{"formula": "monoclinic GeO2Sr", "sg": "P21/m", "xc": "GGA-PBEsol", "hydrogenic donor ionization energy ED [meV]": 109.4, "aB* of a hydrogen-like donor [angstrom]": 5.8, "hydrogenic acceptor level depth EA − EV [meV]": 122.1, "effective acceptor Bohr radius aA [angstrom]": 4.8, "ε_static (point-charge screening)": 11.5}